Calculated properties

Formula  Symmetry  System  Method  Result  measured
GeSi3O8  C2  at 16 GPa  GW (G0W0 from PBE)  computed bandgap 7.7 eV  -
AlSb  F-43m  -  DFT-r2SCAN  cell length a 6.177 Å; ρ 4.191 g/cm^3; mean NN distance 2.675 Å; shortest distance between aluminum and a neighbouring atom 2.675 Å  a = 6.136 Å (sphalerite, 298 K), density = 4.26 g/cm³ (cubic, 298 K)